First-principles data

formula  case  theory  remark  electric quadrupole interaction constant C_Q(⁶⁷Zn) [MHz]  asymmetry parameter η of the electric field gradient tensor
amorphous InGaZnO₄ generated with a cooling rate of 270 K/ps  Zn atom (bonded to 4 O; 2.83 Å from the defect) at an O vacancy (charge 0; the missing O was bonded to 1 In, 1 Ga and 2 Zn; nearest metals In at 1.6 Å, Zn at 1.8 Å, Ga at 2.3 Å, Zn at 2.8 Å and Ga at 3.4 Å)  r2SCAN meta-GGA  such values missed their lab check; a learned potential made the glass  21.7  0.42